Simulation summary

Crystal	Space group	System	Functional	Remark	Result
TiMo4AlC2	P-6m2	at the lattice parameters of TiNb4AlC2	r2SCAN	-	electronic density of states near the Fermi level (within about 0.2 eV) 0.650 states/eV per atom
LaBiAl2O6	Imm2	+3% uniaxial deformation along [100]	LDA	doubtful: this method may have relaxed the cell to another structure than the given one	calculated direct gap E_g,dir 3.221 eV